monoclinic P21/c ZrO₂ co-doped with La (6.25%) and Nb (6.25%) on the cation sublattice, epitaxially strained to the (001) plane of the polar phase at -2% biaxial strain, in its own lowest-energy orientation, single Zr₂₈La₂Nb₂O₆₄ SQS by r2SCAN (remark: not checked against measurements) => one third of the trace of the static dielectric tensor at fixed strain 21.5, static permittivity normal to the film at fixed strain, with its long axis along the film's normal and its twofold axis in the film's plane 17.4, ε∞ (mean) 4.92, minimum principal value of the static relative permittivity tensor at fixed strain 17.1, intermediate principal static κ at fixed strain 22.6, maximum principal value of the clamped static dielectric tensor (constant strain) 24.8
Ruddlesden-Popper Sr5Ti4O13, (001) film at +0.5% biaxial strain, space group Ccc2, the ideal Ruddlesden-Popper cell's axes a ≤ b, single domain at 0 K and fixed strain by r2SCAN+rVV10 with PBEsol's Born charges and ε∞ (remark: this method missed its lab check; functionals disagree on whether it's polar; the cell is polar, so this may be a frozen ferroelectric's response; its symmetry isn't settled) => orientationally averaged static dielectric constant 468, static dielectric constant εs normal to the film plane 45.0, static dielectric constant ε0 in the a direction 680, total (electronic + ionic) dielectric constant along b 680, zero-frequency relative permittivity for E ∥ c 45.0
P21/c HfO₂, film constrained in plane to the (001) net of the polar phase, biaxially strained by +1%, in its own energetically favored orientation by LDA (remark: not checked against measurements) => one third of the trace of the static dielectric tensor at fixed strain 18.0, static permittivity normal to the film at fixed strain, with its long axis along the film's normal and its twofold axis in the film's plane 14.7, ε∞ (mean) 5.00, minimum principal value of the static relative permittivity tensor at fixed strain 14.5, intermediate principal static κ at fixed strain 19.2, maximum principal value of the clamped static dielectric tensor (constant strain) 20.4
monoclinic P21/c Hf₀.₅Zr₀.₅O₂ co-doped with Y (6.25%) and Ta (6.25%) on the cation sublattice, no applied stress, one SQS realization with cell contents Hf₁₄Zr₁₄Y₂Ta₂O₆₄ by HSE06 => one third of the trace of the static dielectric tensor at fixed strain 18.6, minimum principal value of the static relative permittivity tensor at fixed strain 15.6, intermediate principal static κ at fixed strain 19.3, maximum principal value of the clamped static dielectric tensor (constant strain) 21.0
HfO₂ (polar orthorhombic Pca2₁) doped with Ba on 3.12% of the cation sublattice and charge-balanced by vacancies on 1.56% of O sites, (111) film, in-plane biaxial strain +3%, a single quasi-random Hf₃₁BaO₆₃ configuration by r2SCAN+rVV10 (remark: not checked against measurements) => one third of the trace of the static dielectric tensor at fixed strain 26.1, static dielectric constant perpendicular to the film plane at constant strain 23.0, ε∞ (mean) 4.68, εaa(0) at fixed strain, a being the long axis 21.0, ε22(0), electronic plus ionic, at fixed strain 27.3, ε33^S (static, polar axis c) 30.0
Sr-doped tetragonal (P42/nmc) Hf₀.₅Zr₀.₅O₂ with Sr on 6.25% of cation sites and compensating vacancies on 3.12% of O sites, no applied stress, one SQS realization with cell contents Hf₁₅Zr₁₅Sr₂O₆₂ by LDA (remark: the same calculation in r2SCAN+rVV10 missed its lab check; the tetragonal cell is distorted, and is tetragonal only on average) => one third of the trace of the static dielectric tensor at fixed strain 34.2, minimum principal value of the static relative permittivity tensor at fixed strain 26.5, intermediate principal static κ at fixed strain 31.3, maximum principal value of the clamped static dielectric tensor (constant strain) 44.6
HfO₂ (polar orthorhombic Pca2₁) doped with Sc on 12.5% of the cation sublattice and charge-balanced by vacancies on 3.12% of O sites, (111) film, in-plane biaxial strain 0%, a single quasi-random Hf₂₈Sc₄O₆₂ configuration by r2SCAN (remark: not checked against measurements) => one third of the trace of the static dielectric tensor at fixed strain 22.0, static dielectric constant perpendicular to the film plane at constant strain 21.6, ε∞ (mean) 4.64, εaa(0) at fixed strain, a being the long axis 19.6, ε22(0), electronic plus ionic, at fixed strain 22.2, ε33^S (static, polar axis c) 24.2
Al-doped m-HfO₂ (P21/c), 6.25 cat% Al, with 1.56% compensating O vacancies, epitaxially strained to the (001) plane of the polar phase at +2% biaxial strain, in its own lowest-energy orientation, single Hf₃₀Al₂O₆₃ SQS by r2SCAN (remark: not checked against measurements) => one third of the trace of the static dielectric tensor at fixed strain 17.4, clamped out-of-plane static permittivity, with the long and twofold axes both in the film plane 19.6, ε∞ (mean) 4.43, minimum principal value of the static relative permittivity tensor at fixed strain 14.8, intermediate principal static κ at fixed strain 17.6, maximum principal value of the clamped static dielectric tensor (constant strain) 19.9
yttrium- and fluorine-doped tetragonal HfO₂ (space group P42/nmc) with Y on 12.5% of the cation sites and F on 6.25% of the anion sites, no applied stress, one SQS realization with cell contents Hf₂₈Y₄O₆₀F₄ by r2SCAN (remark: the same calculation in r2SCAN+rVV10 missed its lab check; the tetragonal cell is distorted, and is tetragonal only on average; linear only in small fields) => one third of the trace of the static dielectric tensor at fixed strain 33.1, minimum principal value of the static relative permittivity tensor at fixed strain 24.9, intermediate principal static κ at fixed strain 28.6, maximum principal value of the clamped static dielectric tensor (constant strain) 45.9
defective CaTiO₃ in the perovskite structure with 1 O vacancy and 2 Ti-site Al per 8 f.u., stress-free P1 cell, most stable ordering found, pseudocubic frame with a ≤ b ≤ c, single-domain state at 0 K, strain held fixed by r2SCAN+rVV10 with PBEsol's Born charges and ε∞ (remark: this method missed its lab check; a very soft mode makes the permittivity uncertain along one axis; the cell is polar, so this may be a frozen ferroelectric's response; r2SCAN+rVV10 overestimates undoped CaTiO3's permittivity) => orientationally averaged static dielectric constant 141, static dielectric constant ε0 in the a direction 64.1, total (electronic + ionic) dielectric constant along b 73.5, zero-frequency relative permittivity for E ∥ c 284
polar o-Hf₀.₅Zr₀.₅O₂ with 6.25% of the cations replaced by Sn, (111) film, in-plane biaxial strain 0%, a single quasi-random Hf₁₅Zr₁₅Sn₂O₆₄ configuration by PBEsol (remark: not checked against measurements) => one third of the trace of the static dielectric tensor at fixed strain 24.1, static dielectric constant perpendicular to the film plane at constant strain 23.7, ε∞ (mean) 5.32, εaa(0) at fixed strain, a being the long axis 20.9, ε22(0), electronic plus ionic, at fixed strain 26.2, ε33^S (static, polar axis c) 25.2
rutile-structured TiO₂ with Ti-site Hf substitution (5 in 8 f.u.), one quasi-random cell, stress-free, space group Imm2, the ideal rutile cell's axes a ≤ b, single domain at 0 K and fixed strain by r2SCAN+rVV10 with PBEsol's Born charges and ε∞ (remark: this method missed its lab check; the cell is polar, so this may be a frozen ferroelectric's response; undoped rutile TiO2 comes out much too soft) => orientationally averaged static dielectric constant 42.5, static dielectric constant ε0 in the a direction 39.2, total (electronic + ionic) dielectric constant along b 39.2, zero-frequency relative permittivity for E ∥ c 49.2